First-principles data

[PBEsol] Yb₄As₂O in I4/mmm, tetragonal: strong-absorption onset (α = 10 μm⁻¹) = 1.865 eV, reflectivity R(λ = 589 nm) = 34.63 %, index of refraction n for 589 nm light = 3.648, k (589 nm) = 0.847, index of refraction n for 193 nm light = 1.485, k (193 nm) = 1.847
[vdW-DF3-opt1] B₅N₄P in Imm2, orthorhombic (remark: doubtful: it includes the strain energy of another functional's geometry): heat of formation = -0.91 eV per atom
[rSCAN] Sr₂CN₂Cl₂ in P3̄m1, trigonal: effective mass of electrons = 0.76 m₀
[r2SCAN] PbZnS2 in I-42d (remark: doubtful): effective mass of electrons = 0.45 m₀
[mBJ] RhBiSe in P2₁3, cubic, at a pressure of 3 GPa (remark: doubtful): effective mass of electrons = 1.71 m₀
[r2SCAN+rVV10] ZrTi3O8 in Pm, -2.4% uniaxial strain along [010]: harmonic mean of the directional hole effective masses = 1.655 m₀
[MACE-MPA-0 (machine-learned potential)] LuMnRuGe₂ in I4̄m2, tetragonal: bulk elastic modulus = 134 GPa
[MS1] BaCuSn3 in I4mm, on the lattice of BaPdSn3: D(E) averaged from about 0.2 eV below to about 0.2 eV above EF = 0.261 states/eV per atom